Calculated properties

Compound & Method & Remark & Transition level above valence band (+1/0) [eV] & Transition level below conduction band (+1/0) [eV] & Transition level relative to the vacuum level (+1/0) [eV] & Transition level above valence band (0/-1) [eV] & Transition level below conduction band (0/-1) [eV] & Transition level relative to the vacuum level (0/-1) [eV] \\
\hline
Se on Pd's site in free-standing monolayer PdSe2 (pentagonal) & r²SCAN+rVV10 & such values missed their lab check & -0.29 & 1.90 & -5.90 & 1.97 & -0.36 & -3.64 \\
adsorbed O adatom on a free-standing single puckered layer of SnS & DFT-HSE06 & one charge is never the lowest in HSE06 (negative U); such values missed their lab check & 0.14 & 2.09 & -5.07 & 2.00 & 0.23 & -3.21 \\